Relaxed structures from a DFT study of Mg on Si's site at the Si core of the basal 90° Shockley partial in SiC (P63mc)

They can include metastable forms and reference structures, such as a clean host or a free molecule. Learned potentials proposed many of the starting structures, and made any amorphous part.

The defect in the dipole's cell (C448MgSi447, charge -2), relaxed in r2SCAN:
896
Lattice="19.5304 -20.1947 -1.4829 17.7455 20.1947 1.5496 0 0 12.3107" pbc="T T T"
C 7.013 -2.979 -0.082
Si 5.334 -2.253 -0.099
C 19.104 -17.971 -0.016
Si 20.897 -17.347 -0.023
C 20.983 -15.451 -0.002
C 15.688 -15.427 0.005
Si 17.456 -14.806 0.005
Si 22.773 -14.827 0.001
C 17.499 -12.909 0.021
C 22.815 -12.921 0.024
Si 15.734 -12.28 0.023
Si 21.04 -12.286 0.024
Si 26.388 -12.312 0.045
C 10.428 -10.413 0.03
C 15.736 -10.396 0.038
C 21.053 -10.39 0.039
C 26.4 -10.396 0.049
Si 13.962 -9.782 0.038
Si 19.272 -9.76 0.042
Si 24.62 -9.744 0.046
C 8.648 -7.95 0.007
Si 10.421 -7.358 0.039
C 31.824 -5.342 0.038
Si 6.935 -4.853 -0.031
Si 28.199 -4.567 0.044
C 33.751 -2.82 0.013
C 28.207 -2.617 0.028
Si 31.974 -2.16 0.008
C 13.942 -7.9 0.053
C 19.252 -7.863 0.057
C 24.618 -7.829 0.056
C 29.975 -7.831 0.053
Si 15.697 -7.261 0.06
Si 21.025 -7.228 0.059
Si 26.404 -7.17 0.057
C 10.413 -5.508 0.062
C 15.645 -5.375 0.08
C 20.971 -5.337 0.073
C 26.393 -5.255 0.065
Si 12.14 -4.82 0.083
Si 17.394 -4.728 0.081
Si 22.744 -4.686 0.074
C 12.084 -2.934 0.128
C 17.277 -2.836 0.099
C 22.627 -2.795 0.091
Si 15.483 -2.22 0.114
Si 20.803 -2.186 0.093
Si 26.301 -2.063 0.082
C 15.253 -0.334 0.141
C 20.581 -0.303 0.107
C 26.062 -0.17 0.143
Si 18.776 0.322 0.108
Si 24.151 0.392 0.108
Si 10.321 -2.408 0.155
Si 13.428 0.278 0.191
C 9.898 -0.574 0.451
C 8.31 -0.558 1.102
Si 7.891 -2.391 1.443
C 2.934 -0.318 1.424
Si 4.759 0.293 1.373
C 4.938 2.184 1.436
Si 6.776 2.768 1.441
Si 18.239 -17.335 1.527
C 23.657 -15.471 1.536
C 18.328 -15.441 1.541
Si 14.828 -14.782 1.545
Si 20.106 -14.813 1.541
Si 7.767 -7.351 1.539
C 7.78 -5.494 1.523
C 4.44 -2.875 1.452
Si 2.714 -2.213 1.459
Si 34.672 -2.186 1.548
C 34.889 -0.294 1.527
Si 36.682 0.331 1.523
Si 31.423 0.355 1.517
C 31.582 2.264 1.538
Si 33.345 2.872 1.539
Si 28.172 3.035 1.543
C 6.82 4.677 1.496
Si 10.43 10.44 1.544
C 15.801 12.307 1.535
C 21.1 12.284 1.536
Si 17.584 12.932 1.532
Si 22.871 12.887 1.537
Si 12.246 12.966 1.533
C 17.647 14.823 1.513
C 22.909 14.765 1.514
Si 14.103 15.482 1.514
Si 19.435 15.452 1.507
C 19.559 17.349 1.478
Si 17.812 17.995 1.484
C 14.857 -12.893 1.561
C 20.151 -12.913 1.56
C 25.488 -12.945 1.577
Si 13.089 -12.276 1.562
Si 18.38 -12.285 1.562
Si 23.712 -12.293 1.568
C 13.088 -10.405 1.575
C 18.389 -10.394 1.578
C 23.726 -10.388 1.581
Si 11.313 -9.809 1.571
Si 16.612 -9.767 1.58
Si 21.943 -9.752 1.581
Si 27.292 -9.743 1.591
C 11.302 -7.944 1.579
C 16.589 -7.875 1.596
C 21.931 -7.848 1.595
C 27.298 -7.82 1.595
Si 13.054 -7.3 1.594
Si 18.353 -7.243 1.598
Si 23.712 -7.202 1.597
Si 29.084 -7.167 1.591
C 13.02 -5.425 1.618
C 18.296 -5.355 1.615
C 23.673 -5.304 1.608
C 29.102 -5.245 1.586
Si 9.543 -4.918 1.602
Si 14.753 -4.753 1.624
Si 20.057 -4.712 1.615
Si 30.941 -4.675 1.574
Si 25.46 -4.631 1.605
C 19.934 -2.821 1.628
C 31.035 -2.8 1.555
C 25.375 -2.726 1.617
Si 18.129 -2.202 1.636
Si 23.514 -2.15 1.624
Si 29.256 -2.053 1.567
C 17.917 -0.317 1.646
C 23.278 -0.271 1.637
C 29.747 -0.302 1.594
Si 21.451 0.34 1.63
C 10.509 2.085 1.647
C 15.937 2.201 1.639
C 21.255 2.231 1.619
C 26.424 2.411 1.628
Si 12.303 2.769 1.643
Si 17.702 2.837 1.624
Si 22.999 2.874 1.617
C 12.236 4.671 1.6
C 17.613 4.726 1.6
C 22.923 4.762 1.595
C 28.168 4.896 1.577
Si 8.626 5.288 1.56
Si 14.02 5.331 1.597
Si 19.38 5.364 1.594
Si 24.67 5.43 1.588
Si 29.943 5.447 1.557
C 8.636 7.219 1.554
C 13.991 7.238 1.575
C 19.338 7.258 1.576
C 24.642 7.304 1.577
C 29.954 7.325 1.572
Si 12.204 7.865 1.568
Si 17.559 7.879 1.574
Si 22.87 7.894 1.575
Si 28.178 7.918 1.574
C 12.207 9.775 1.551
C 17.55 9.77 1.556
C 22.855 9.768 1.561
Si 15.776 10.407 1.552
Si 21.089 10.397 1.555
Si 26.397 10.38 1.567
C 9.559 -3.087 1.666
C 14.651 -2.86 1.652
Si 12.868 -2.261 1.676
Si 16.107 0.308 1.668
C 12.576 -0.378 1.758
Si 26.68 0.577 1.845
Si 10.705 0.185 1.89
Si 7.492 0.207 2.751
C 5.622 -0.359 2.882
Si 28.869 0.547 2.901
Si 6.935 -4.853 3.047
C 7.013 -2.979 2.995
Si 5.334 -2.253 2.979
Si 2.073 0.321 2.973
C 7.685 2.105 2.97
C 2.242 2.213 2.994
Si 4.053 2.827 2.984
Si 5.929 5.334 3.036
C 20.291 14.808 3.05
Si 22.07 15.423 3.045
C 16.903 17.361 3.03
C 19.105 -17.97 3.063
Si 20.898 -17.346 3.056
C 20.984 -15.451 3.076
C 15.687 -15.425 3.083
Si 17.457 -14.805 3.083
Si 22.774 -14.826 3.079
C 17.499 -12.908 3.099
C 22.815 -12.921 3.102
Si 15.733 -12.28 3.102
Si 21.04 -12.286 3.102
Si 26.388 -12.312 3.123
C 10.429 -10.412 3.108
C 15.736 -10.397 3.116
C 21.052 -10.39 3.117
C 26.399 -10.396 3.127
Si 13.962 -9.782 3.117
Si 19.272 -9.76 3.119
Si 24.62 -9.744 3.123
C 8.648 -7.95 3.084
C 13.942 -7.9 3.131
C 19.252 -7.863 3.134
C 24.617 -7.83 3.134
C 29.975 -7.829 3.133
Si 10.421 -7.358 3.117
Si 15.697 -7.26 3.137
Si 21.025 -7.228 3.136
Si 26.402 -7.171 3.134
C 10.413 -5.507 3.14
C 20.971 -5.337 3.15
C 26.386 -5.256 3.141
C 31.82 -5.327 3.122
Si 22.744 -4.687 3.149
Si 28.187 -4.569 3.122
C 33.748 -2.817 3.095
C 28.174 -2.617 3.108
Si 31.974 -2.144 3.084
C 32.279 -0.265 3.065
Si 34.048 0.345 3.073
C 34.207 2.239 3.078
C 29.005 2.408 3.08
Si 9.544 2.693 3.138
Si 30.762 2.938 3.076
C 9.527 4.626 3.117
C 14.934 4.709 3.141
C 20.274 4.738 3.135
C 25.54 4.841 3.135
C 30.811 4.819 3.095
Si 11.32 5.297 3.13
Si 16.709 5.353 3.135
Si 22.032 5.381 3.13
Si 27.298 5.474 3.11
C 11.31 7.219 3.109
C 16.67 7.251 3.115
C 21.994 7.269 3.115
C 27.289 7.339 3.115
Si 9.53 7.867 3.094
Si 14.885 7.872 3.111
Si 20.22 7.883 3.112
Si 25.518 7.914 3.115
C 9.537 9.787 3.083
C 14.883 9.769 3.094
C 20.207 9.768 3.097
C 25.509 9.778 3.107
Si 13.106 10.415 3.089
Si 18.438 10.404 3.092
Si 23.737 10.387 3.098
C 13.13 12.32 3.077
C 18.458 12.299 3.074
C 23.739 12.261 3.081
Si 14.92 12.944 3.072
Si 20.234 12.919 3.071
C 14.981 14.836 3.057
Si 16.779 15.465 3.05
C 15.645 -5.375 3.158
Si 12.14 -4.82 3.161
Si 17.394 -4.728 3.158
C 12.085 -2.934 3.206
C 17.277 -2.835 3.175
C 22.627 -2.794 3.158
Si 10.322 -2.408 3.233
Si 15.483 -2.22 3.191
Si 20.801 -2.185 3.163
Si 26.24 -2.072 3.176
C 15.252 -0.334 3.216
C 20.582 -0.302 3.165
Si 18.775 0.323 3.175
Si 24.06 0.369 3.217
C 13.244 2.17 3.193
C 18.604 2.215 3.163
C 23.863 2.263 3.165
Si 15.019 2.817 3.173
Si 20.359 2.85 3.154
Si 25.57 2.975 3.16
C 25.844 -0.222 3.3
Si 13.427 0.278 3.268
C 9.898 -0.574 3.529
C 8.31 -0.558 4.18
Si 4.759 0.293 4.45
C 4.441 -2.875 4.53
Si 7.891 -2.391 4.521
Si 2.715 -2.213 4.537
C 2.936 -0.318 4.501
C 29.593 -0.169 4.524
C 4.939 2.184 4.513
Si 6.777 2.769 4.519
C 18.013 19.891 4.543
Si 18.237 -17.336 4.605
C 23.657 -15.471 4.614
C 18.327 -15.442 4.619
Si 14.825 -14.783 4.625
Si 20.106 -14.814 4.619
C 14.855 -12.895 4.638
C 20.151 -12.913 4.637
Si 13.087 -12.278 4.641
Si 18.38 -12.285 4.64
Si 23.711 -12.293 4.646
Si 11.313 -9.808 4.649
Si 7.767 -7.351 4.617
C 7.78 -5.494 4.601
C 30.998 -2.754 4.633
Si 34.672 -2.184 4.627
Si 29.2 -2.027 4.618
C 34.897 -0.292 4.612
Si 36.687 0.331 4.605
Si 31.397 0.383 4.571
C 31.582 2.277 4.616
Si 33.351 2.876 4.618
Si 28.166 3.013 4.631
C 6.82 4.677 4.573
C 28.172 4.871 4.64
Si 8.626 5.289 4.638
Si 29.943 5.444 4.637
C 8.636 7.219 4.632
C 29.951 7.32 4.649
Si 12.204 7.865 4.646
C 12.207 9.775 4.63
C 17.55 9.77 4.634
C 22.854 9.769 4.639
Si 10.43 10.441 4.622
Si 15.776 10.407 4.63
Si 21.088 10.397 4.633
Si 26.398 10.38 4.645
C 15.802 12.307 4.614
C 21.1 12.284 4.614
Si 17.584 12.932 4.61
Si 22.871 12.887 4.614
Si 12.245 12.973 4.614
C 17.647 14.823 4.592
C 22.91 14.765 4.592
Si 14.102 15.486 4.594
Si 19.435 15.453 4.585
C 19.559 17.349 4.556
Si 17.812 17.996 4.563
C 25.488 -12.945 4.655
C 13.087 -10.406 4.652
C 18.388 -10.394 4.655
C 23.725 -10.389 4.659
Si 16.612 -9.767 4.658
Si 21.942 -9.753 4.659
Si 27.292 -9.743 4.669
C 11.303 -7.944 4.657
C 16.589 -7.875 4.673
C 21.928 -7.85 4.673
C 27.297 -7.818 4.672
Si 13.055 -7.3 4.671
Si 18.353 -7.243 4.676
Si 23.708 -7.206 4.674
Si 29.082 -7.164 4.67
C 13.02 -5.424 4.695
C 18.296 -5.354 4.692
C 23.665 -5.31 4.686
C 29.095 -5.237 4.663
Si 9.543 -4.918 4.68
Si 14.754 -4.753 4.701
Si 20.057 -4.711 4.691
Si 30.925 -4.651 4.653
Si 25.448 -4.641 4.686
C 9.559 -3.087 4.744
C 14.652 -2.859 4.73
C 19.935 -2.819 4.702
C 25.345 -2.749 4.703
Si 18.128 -2.2 4.712
Si 23.487 -2.151 4.705
C 17.916 -0.315 4.718
C 23.186 -0.278 4.725
Si 16.107 0.308 4.742
Si 21.406 0.338 4.713
C 10.509 2.085 4.725
C 15.935 2.201 4.715
C 21.239 2.232 4.697
C 26.423 2.389 4.698
Si 12.303 2.769 4.72
Si 17.7 2.836 4.7
Si 22.982 2.877 4.695
C 12.236 4.671 4.678
C 17.612 4.726 4.677
C 22.914 4.765 4.673
Si 14.021 5.331 4.675
Si 19.379 5.365 4.671
Si 24.661 5.433 4.667
C 13.991 7.238 4.653
C 19.337 7.258 4.653
C 24.638 7.307 4.655
Si 17.559 7.879 4.651
Si 22.868 7.895 4.652
Si 28.177 7.92 4.652
Si 12.869 -2.261 4.754
C 12.578 -0.378 4.835
Si 26.607 0.535 4.91
Si 10.706 0.185 4.968
Si 7.492 0.207 5.828
C 5.622 -0.359 5.96
Si 28.786 0.548 6.043
C 7.685 2.105 6.048
C 19.103 -17.97 6.14
Si 20.897 -17.346 6.133
Si 6.936 -4.853 6.125
C 7.013 -2.979 6.073
Si 5.335 -2.253 6.057
C 32.229 -0.26 6.123
Si 2.075 0.321 6.051
Si 34.026 0.346 6.141
C 2.243 2.213 6.072
Si 4.054 2.827 6.061
Si 5.929 5.334 6.114
Si 20.234 12.919 6.149
C 14.98 14.838 6.136
C 20.291 14.808 6.128
Si 22.071 15.423 6.123
Si 16.779 15.466 6.128
C 16.902 17.362 6.108
C 20.983 -15.451 6.154
C 15.686 -15.426 6.161
Si 17.455 -14.806 6.162
Si 22.773 -14.827 6.157
C 17.498 -12.909 6.176
C 22.814 -12.921 6.18
Si 15.732 -12.282 6.18
Si 21.04 -12.287 6.18
Si 26.388 -12.311 6.201
C 10.428 -10.414 6.184
C 15.736 -10.398 6.193
C 21.052 -10.391 6.195
C 26.399 -10.396 6.205
Si 13.962 -9.782 6.194
Si 19.271 -9.761 6.197
Si 24.619 -9.744 6.201
C 8.648 -7.95 6.162
C 13.942 -7.901 6.208
C 19.25 -7.863 6.212
C 24.616 -7.83 6.211
C 29.974 -7.826 6.209
Si 10.421 -7.358 6.195
Si 15.697 -7.26 6.215
Si 21.023 -7.229 6.214
Si 26.402 -7.171 6.213
C 10.413 -5.507 6.218
C 15.646 -5.375 6.236
C 20.967 -5.338 6.228
C 26.384 -5.257 6.22
C 31.814 -5.316 6.194
Si 12.14 -4.82 6.238
Si 17.395 -4.727 6.236
Si 22.739 -4.69 6.228
Si 28.18 -4.559 6.199
C 22.613 -2.799 6.241
C 33.738 -2.81 6.169
C 28.162 -2.591 6.18
Si 20.792 -2.183 6.244
Si 26.206 -2.065 6.249
Si 31.96 -2.142 6.167
C 20.55 -0.302 6.249
C 18.596 2.216 6.242
C 34.203 2.239 6.156
C 23.847 2.263 6.234
C 28.995 2.404 6.162
Si 9.544 2.693 6.216
Si 20.35 2.852 6.233
Si 30.754 2.933 6.162
Si 25.56 2.968 6.231
C 9.527 4.626 6.195
C 14.935 4.709 6.219
C 20.269 4.74 6.213
C 25.536 4.837 6.204
C 30.807 4.815 6.174
Si 11.32 5.297 6.208
Si 16.71 5.352 6.213
Si 22.027 5.383 6.208
Si 27.299 5.459 6.186
C 11.31 7.219 6.187
C 16.671 7.251 6.193
C 21.991 7.271 6.193
C 27.291 7.327 6.188
Si 9.53 7.868 6.172
Si 14.885 7.872 6.189
Si 20.219 7.884 6.19
Si 25.518 7.912 6.191
C 9.537 9.788 6.161
C 14.883 9.77 6.172
C 20.206 9.768 6.174
C 25.51 9.776 6.184
Si 13.105 10.417 6.167
Si 18.438 10.404 6.17
Si 23.738 10.386 6.176
C 13.129 12.324 6.155
C 18.458 12.299 6.151
C 23.739 12.261 6.158
Si 14.921 12.945 6.15
C 12.085 -2.934 6.284
C 17.279 -2.833 6.253
Si 10.322 -2.408 6.311
Si 15.485 -2.219 6.269
C 15.256 -0.333 6.295
C 25.739 -0.235 6.338
Si 13.429 0.278 6.346
Si 18.76 0.323 6.256
Si 23.995 0.366 6.28
C 13.244 2.17 6.271
Si 15.019 2.817 6.252
C 9.898 -0.574 6.607
C 8.311 -0.558 7.257
Si 4.76 0.293 7.528
C 4.441 -2.875 7.608
Si 7.892 -2.391 7.598
Si 2.715 -2.213 7.615
C 2.936 -0.318 7.58
C 29.597 -0.171 7.593
C 4.939 2.184 7.591
Si 6.777 2.769 7.596
C 19.56 17.349 7.634
Si 17.814 17.996 7.64
C 18.018 19.891 7.621
Si 18.236 -17.336 7.683
C 23.657 -15.471 7.691
C 18.327 -15.442 7.697
Si 14.822 -14.787 7.704
Si 20.105 -14.814 7.697
C 14.855 -12.897 7.716
C 20.151 -12.913 7.715
C 25.488 -12.945 7.732
Si 13.087 -12.279 7.719
Si 18.38 -12.286 7.718
Si 23.711 -12.293 7.723
C 13.087 -10.407 7.729
C 18.388 -10.395 7.733
C 23.725 -10.389 7.736
Si 11.313 -9.809 7.726
Si 16.612 -9.767 7.735
Si 21.942 -9.753 7.737
Si 27.292 -9.742 7.747
C 11.303 -7.944 7.734
Si 7.767 -7.351 7.695
Si 13.055 -7.3 7.749
Si 29.081 -7.162 7.746
C 7.78 -5.494 7.678
C 29.093 -5.235 7.737
Si 30.923 -4.649 7.733
C 30.994 -2.754 7.714
Si 34.669 -2.183 7.703
Si 29.195 -2.016 7.702
C 34.891 -0.292 7.676
Si 36.684 0.331 7.676
Si 31.388 0.378 7.664
C 31.579 2.273 7.695
Si 33.346 2.874 7.699
Si 28.153 3 7.72
C 6.82 4.677 7.651
C 22.912 4.767 7.748
C 28.17 4.864 7.718
Si 8.626 5.288 7.716
Si 24.66 5.435 7.74
Si 29.94 5.439 7.719
C 8.636 7.219 7.71
C 13.991 7.238 7.731
C 19.338 7.258 7.732
C 24.637 7.308 7.73
C 29.95 7.317 7.727
Si 12.204 7.865 7.723
Si 17.559 7.879 7.729
Si 22.867 7.895 7.729
Si 28.177 7.918 7.728
C 12.206 9.775 7.707
C 17.55 9.77 7.712
C 22.854 9.769 7.716
Si 10.43 10.442 7.699
Si 15.776 10.407 7.707
Si 21.088 10.397 7.71
Si 26.398 10.379 7.723
C 15.802 12.307 7.691
C 21.1 12.284 7.691
Si 17.585 12.932 7.687
Si 22.872 12.887 7.692
Si 12.243 12.98 7.689
C 17.648 14.823 7.669
C 22.91 14.764 7.67
Si 14.098 15.49 7.67
Si 19.436 15.452 7.662
C 16.589 -7.875 7.751
C 21.927 -7.851 7.75
C 27.297 -7.818 7.75
Si 18.353 -7.242 7.754
Si 23.707 -7.207 7.752
C 13.02 -5.424 7.773
C 18.296 -5.354 7.771
C 23.662 -5.312 7.764
Si 9.543 -4.918 7.758
Si 14.754 -4.753 7.779
Si 20.057 -4.711 7.771
Si 25.445 -4.644 7.764
C 9.559 -3.087 7.821
C 14.653 -2.859 7.807
C 19.935 -2.818 7.787
C 25.334 -2.756 7.779
Si 12.87 -2.261 7.832
Si 18.129 -2.2 7.794
Si 23.477 -2.149 7.783
C 17.917 -0.315 7.806
C 23.147 -0.281 7.8
Si 16.107 0.308 7.825
Si 21.386 0.338 7.791
C 10.51 2.085 7.802
C 15.935 2.201 7.795
C 21.232 2.233 7.773
C 26.409 2.388 7.761
Si 12.304 2.769 7.798
Si 17.7 2.836 7.781
Si 22.975 2.88 7.767
C 12.236 4.671 7.756
C 17.612 4.726 7.756
Si 14.021 5.331 7.753
Si 19.379 5.364 7.751
C 12.578 -0.378 7.913
Si 26.591 0.509 7.87
Si 10.706 0.185 8.045
Si 7.492 0.207 8.906
C 5.622 -0.359 9.037
Si 5.335 -2.253 9.134
Si 2.072 0.321 9.128
C 7.685 2.105 9.125
C 2.241 2.213 9.149
Si 4.053 2.826 9.139
C 19.103 -17.971 9.217
Si 20.896 -17.347 9.211
C 20.983 -15.451 9.231
C 15.685 -15.429 9.239
Si 17.454 -14.808 9.239
Si 22.773 -14.827 9.234
C 8.648 -7.95 9.24
Si 6.936 -4.853 9.202
C 7.013 -2.979 9.151
C 33.742 -2.814 9.243
Si 31.963 -2.139 9.249
C 32.264 -0.261 9.192
Si 34.035 0.346 9.213
Si 28.757 0.513 9.184
C 34.203 2.239 9.234
C 28.988 2.386 9.244
Si 30.744 2.921 9.243
Si 5.928 5.334 9.191
Si 9.53 7.868 9.249
C 9.537 9.787 9.238
C 14.882 9.77 9.249
Si 13.105 10.417 9.243
Si 18.438 10.403 9.247
C 13.129 12.324 9.228
C 18.459 12.299 9.229
C 23.739 12.261 9.236
Si 14.92 12.946 9.226
Si 20.234 12.919 9.227
C 14.979 14.839 9.21
C 20.292 14.807 9.205
Si 22.071 15.423 9.2
Si 16.778 15.467 9.204
C 16.901 17.362 9.183
C 17.498 -12.91 9.254
C 22.814 -12.921 9.257
Si 15.733 -12.281 9.257
Si 21.04 -12.287 9.257
Si 26.388 -12.312 9.278
C 10.428 -10.414 9.261
C 15.736 -10.397 9.27
C 21.052 -10.391 9.273
C 26.399 -10.396 9.282
Si 13.962 -9.782 9.271
Si 19.272 -9.76 9.275
Si 24.619 -9.744 9.279
C 13.942 -7.9 9.286
C 19.251 -7.863 9.29
C 24.616 -7.831 9.289
C 29.975 -7.828 9.284
Si 10.421 -7.359 9.272
Si 15.697 -7.26 9.293
Si 21.024 -7.228 9.292
Si 26.4 -7.171 9.291
C 10.413 -5.508 9.295
C 15.645 -5.375 9.313
C 20.97 -5.337 9.307
C 26.382 -5.258 9.298
C 31.819 -5.327 9.266
Si 12.14 -4.82 9.316
Si 17.394 -4.727 9.314
Si 22.743 -4.687 9.309
Si 28.179 -4.564 9.274
C 17.278 -2.834 9.333
C 22.623 -2.795 9.329
C 28.157 -2.611 9.252
Si 15.484 -2.219 9.348
Si 20.798 -2.182 9.329
Si 26.214 -2.066 9.307
C 20.57 -0.3 9.347
C 25.706 -0.245 9.331
Si 18.77 0.323 9.345
Si 23.989 0.369 9.327
C 13.244 2.17 9.349
C 18.601 2.216 9.324
C 23.845 2.265 9.303
Si 9.544 2.693 9.294
Si 15.019 2.817 9.33
Si 20.356 2.851 9.315
Si 25.555 2.981 9.287
C 9.527 4.626 9.273
C 14.934 4.709 9.297
C 20.273 4.739 9.294
C 25.534 4.846 9.275
C 30.805 4.81 9.253
Si 11.32 5.297 9.285
Si 16.71 5.352 9.291
Si 22.031 5.382 9.288
Si 27.298 5.466 9.26
C 11.31 7.219 9.264
C 16.67 7.251 9.271
C 21.994 7.27 9.272
C 27.29 7.333 9.262
Si 14.885 7.872 9.267
Si 20.22 7.883 9.269
Si 25.518 7.912 9.268
C 20.207 9.768 9.252
C 25.509 9.776 9.262
Si 23.738 10.386 9.253
C 12.085 -2.934 9.361
Si 10.322 -2.408 9.388
C 15.254 -0.334 9.375
Si 13.429 0.278 9.425
C 9.898 -0.574 9.684
C 8.31 -0.558 10.335
C 29.711 -0.308 10.526
Si 4.758 0.293 10.605
C 4.44 -2.875 10.685
Si 7.891 -2.391 10.676
Si 2.714 -2.213 10.692
Si 29.244 -2.045 10.746
C 2.934 -0.318 10.656
Si 31.386 0.354 10.727
Si 26.619 0.562 10.715
C 4.938 2.184 10.669
Si 6.776 2.768 10.674
C 6.82 4.677 10.728
C 17.647 14.823 10.746
C 22.91 14.764 10.748
Si 14.099 15.488 10.746
Si 19.435 15.453 10.739
C 19.559 17.349 10.71
Si 17.812 17.996 10.716
C 18.012 19.891 10.697
Si 18.235 -17.338 10.759
C 23.657 -15.471 10.769
C 18.327 -15.443 10.774
Si 14.823 -14.784 10.78
Si 20.105 -14.814 10.774
C 14.858 -12.893 10.794
C 20.151 -12.913 10.793
C 25.488 -12.945 10.81
Si 13.089 -12.277 10.795
Si 18.38 -12.286 10.795
Si 23.711 -12.293 10.801
C 13.088 -10.405 10.807
C 18.388 -10.394 10.811
C 23.726 -10.389 10.814
Si 11.313 -9.809 10.803
Si 16.612 -9.767 10.813
Si 21.943 -9.752 10.815
Si 27.292 -9.743 10.824
C 11.302 -7.944 10.812
C 16.589 -7.875 10.829
C 21.93 -7.848 10.828
C 27.298 -7.82 10.827
Si 7.767 -7.351 10.772
Si 13.054 -7.3 10.827
Si 18.353 -7.243 10.832
Si 23.711 -7.203 10.83
Si 29.083 -7.166 10.823
C 7.78 -5.494 10.756
C 18.296 -5.355 10.849
C 23.67 -5.306 10.843
C 29.099 -5.243 10.813
Si 9.543 -4.918 10.835
Si 20.057 -4.711 10.849
Si 30.937 -4.672 10.81
Si 25.456 -4.633 10.846
C 31.028 -2.797 10.793
Si 34.67 -2.186 10.778
C 34.888 -0.294 10.756
Si 36.681 0.331 10.756
C 31.572 2.262 10.775
C 26.404 2.415 10.816
Si 22.994 2.876 10.847
Si 33.337 2.869 10.776
Si 28.162 3.007 10.803
C 12.236 4.671 10.833
C 17.613 4.726 10.834
C 22.92 4.763 10.83
C 28.167 4.881 10.786
Si 8.626 5.288 10.793
Si 14.02 5.331 10.831
Si 19.38 5.364 10.829
Si 24.669 5.43 10.821
Si 29.939 5.44 10.796
C 8.636 7.219 10.787
C 13.991 7.238 10.808
C 19.338 7.258 10.81
C 24.641 7.305 10.81
C 29.952 7.32 10.805
Si 12.204 7.865 10.801
Si 17.559 7.879 10.807
Si 22.87 7.894 10.808
Si 28.178 7.917 10.804
C 12.207 9.775 10.783
C 17.55 9.77 10.789
C 22.855 9.768 10.794
Si 10.43 10.441 10.776
Si 15.776 10.407 10.784
Si 21.089 10.397 10.788
Si 26.398 10.379 10.8
C 15.802 12.307 10.767
C 21.1 12.284 10.769
Si 17.584 12.932 10.764
Si 22.872 12.887 10.77
Si 12.244 12.974 10.764
C 13.02 -5.425 10.851
Si 14.753 -4.753 10.857
C 9.559 -3.087 10.899
C 14.652 -2.86 10.885
C 19.935 -2.82 10.866
C 25.367 -2.732 10.869
Si 12.869 -2.261 10.909
Si 18.129 -2.201 10.872
Si 23.504 -2.147 10.868
C 17.918 -0.316 10.886
C 23.236 -0.271 10.907
Si 16.107 0.308 10.904
Si 21.433 0.34 10.888
C 10.509 2.085 10.88
C 15.937 2.201 10.873
C 21.249 2.231 10.857
Si 12.303 2.769 10.876
Si 17.702 2.837 10.86
C 12.577 -0.378 10.991
Si 10.706 0.185 11.123
Si 7.492 0.207 11.983
C 5.622 -0.359 12.115
Si 2.072 0.321 12.205
Mg 28.777 0.398 12.225
C 7.685 2.105 12.203
C 2.241 2.213 12.226
Si 4.053 2.826 12.217
C 32.249 -0.276 12.278
Si 34.029 0.34 12.295
C 34.203 2.235 12.31
C 28.965 2.477 12.33
Si 30.717 2.918 12.317
C 30.813 4.817 12.33
Si 5.928 5.334 12.269
Si 27.307 5.467 12.338
C 11.31 7.219 12.342
C 16.671 7.251 12.348
C 21.995 7.269 12.349
C 27.293 7.334 12.343
Si 9.53 7.867 12.327
Si 14.885 7.872 12.344
Si 20.221 7.883 12.346
Si 25.521 7.912 12.347
C 9.537 9.787 12.315
C 14.883 9.769 12.326
C 20.207 9.768 12.33
C 25.51 9.776 12.34
Si 13.106 10.415 12.32
Si 18.438 10.403 12.325
Si 23.738 10.386 12.331
C 13.13 12.32 12.305
C 18.458 12.299 12.306
C 23.739 12.261 12.314
Si 14.92 12.944 12.303
Si 20.234 12.919 12.304
C 14.98 14.836 12.287
C 20.291 14.808 12.283
Si 22.07 15.423 12.278
Si 16.779 15.466 12.282
C 16.902 17.361 12.26
C 13.244 2.17 12.427
C 18.606 2.215 12.4
C 23.877 2.267 12.39
Si 9.543 2.693 12.371
Si 15.019 2.817 12.408
Si 20.362 2.851 12.391
Si 25.584 2.968 12.376
C 9.527 4.626 12.35
C 14.934 4.709 12.375
C 20.275 4.738 12.37
C 25.549 4.837 12.362
Si 11.32 5.297 12.363
Si 16.71 5.353 12.369
Si 22.034 5.38 12.365
C 18.012 19.891 13.775
